First-principles data

compound; space group; system; theory; computed bandgap energy [eV]
MoFe3; Cmcm; -; PBEsol+DMFT; 0.0
WBC; P2/c; 2/2 superlattice; r2SCAN+SOC; 0.0
LaLuV2O8; I-4m2; 1/1 superlattice; HSE06 hybrid DFT; 4.5
Sc2NiRuGa2; Pmma; 1/1 superlattice; r2SCAN meta-GGA; 0.0